Calculated properties

Task: estimate the r²SCAN result for cubic HfMoMn₄ in F-43m.
Answer: maximum atomic magnetic moment μ_max 3.11 Bohr magnetons, magnetic polarization J 0.00 T and abs((N_↑ − N_↓)/(N_↑ + N_↓)) at EF 0.00 %

Q: What does derived from DFT (r2SCAN) give for hexagonal AlO(NO₃) in P6₃/m (start: r²SCAN)?
A: The Eg (r2SCAN starting point of G0W0) is 3.82 eV.

Task: estimate the r2SCAN+rVV10 result for trigonal ScInSe₃ in P-3m1.
Answer: calculated smallest valence-to-conduction band separation at the same k-point 0.80 eV

Q: What does HSE06 give for MgSc2WO4N2 in P1?
A: The calculated bandgap is 4.09 eV.

Q: What does r²SCAN give for rhombohedral Ag₂Zn₃O₄ in R-3m?
A: The average volume per atom is 14.4 Å³/atom.

Q: What does r²SCAN give for tetragonal BeAl₂SiN₄ in I-4?
A: The G-modulus is 152 GPa and the E is 372 GPa.

Task: estimate the r²SCAN result for monoclinic Sc₃ZrN in C2/m (remark: the magnetic order is undecided).
Answer: maximum atomic magnetic moment μ_max 0.48 Bohr magnetons, magnetic polarization J 0.09 T, abs((N_↑ − N_↓)/(N_↑ + N_↓)) at EF 21 % and energy of the lowest non-ferromagnetic order relative to the ferromagnetic state 0.0 meV per magnetic atom

Q: What does r²SCAN give for a (11-22)-oriented hexagonal Ti₂Cu₃Al surface in P6₃/mmc?
A: The γ_surf is 1.97 J/m2.

Q: What does r2SCAN+rVV10 give for monoclinic ZrRuP₂ in C2/m?
A: The average volume per atom is 15.7 Å³/atom.

Q: What does r2SCAN+U give for FeScTaO5 in P21?
A: The maximum atomic magnetic moment μ_max is 3.41 Bohr magnetons, the magnetic polarization J is 0.00 T and the energy of the lowest non-ferromagnetic order relative to the ferromagnetic state is -1 meV per magnetic atom.

Q: What does r²SCAN give for monoclinic Ba₃ScRhBi₄ in Cm?
A: The average volume per atom is 35.2 Å³/atom.

Task: estimate the r²SCAN result for monoclinic La₇B in C2/m.
Answer: density 5.97 g/cm³, E_coh 4.29 eV atom⁻¹ and N(EF) 0.92 per eV per atom

Task: estimate the HSE06 result for orthorhombic CsPtGe in Cmce.
Answer: calculated bandgap 0.00 eV

Q: What does r²SCAN give for orthorhombic NiZrN₂ in Pnma?
A: The heat of formation is -0.89 eV atom⁻¹.

Task: estimate the r2SCAN+rVV10 result for AgTaSb2Te6 in P1.
Answer: heat of formation -0.16 eV atom⁻¹

Task: estimate the r²SCAN result for a (121)-oriented orthorhombic TaMnAl surface in Imma.
Answer: workfunction 4.31 eV

Q: What does HSE06 give for tenorite (CuO)?
A: The magnetic moment is 0.00 Bohr magnetons per atom.

Task: estimate the r2SCAN+rVV10 result for monoclinic CoAu₂Te₅ in C2/m.
Answer: magnetic moment 0.00 Bohr magnetons per atom

Task: estimate the r²SCAN result for cubic BaPt₃O₄ in Pm-3n.
Answer: average volume per atom 13.4 Å³/atom

Task: estimate the r2SCAN+rVV10 result for a (001)-oriented tetragonal MgC₂ surface in P4₂/mnm.
Answer: γ_surf 0.53 J/m2

Q: What does GGA-PBEsol give for tetragonal Ni₈Pt₃Zn in P4/mmm?
A: The G-modulus is 95 GPa and the E is 249 GPa.

Task: estimate the r²SCAN result for trigonal BaSnGe in P-3m1.
Answer: G-modulus 27 GPa and E 66 GPa

Q: What does r²SCAN give for a (001)-oriented orthorhombic Fe₅Si₃ surface in Cmmm?
A: The γ_surf is 2.12 J/m2.

Q: What does r2SCAN+rVV10 give for Bi in I41/amd?
A: The magnetic moment is 0.00 Bohr magnetons per atom.